[GGA-PBEsol] hafnon (HfSiO4), Zn substituting for Si (Zn_Si), 1/8 substitution: net spin moment of the cell = 2 μB, largest spin moment on one atom = 0.295 μB
[LDA] YAg9Bi2 (space group C2/m, No. 12): density of states within about 0.4 eV of the Fermi level = 0.440 states/eV per atom